compound	system	theory	remark	result
Ru(0001) with 4.0×10¹⁴ cm⁻² O adsorbed on the terrace	etch step *RuO + *O → RuO2(g) (the Ru is an adatom, and takes O from the terrace), surface unit cell of 1.01 nm²	RPBE//r2SCAN+rVV10	not checked against measurements; a structure isn't fully relaxed; its electronic state is in doubt; the open-shell product is less sure	ΔE_rxn (to separated products) 3.15 eV; desorption energy of the gaseous reaction product 2.97 eV; ΔE_des of the volatile product from its most stable adsorbed configuration located 3.29 eV
clean Mo(110)	reaction Hf(OtBu)4 → C16H35HfO4* + H* (by C-H scission; Hf(OtBu)4 = tetrakis(tert-butoxo)hafnium), 1.54 nm² surface unit cell	RPBE//r2SCAN+rVV10	not checked against measurements	energy change of reaction from isolated reactants to adsorbed products 1.20 eV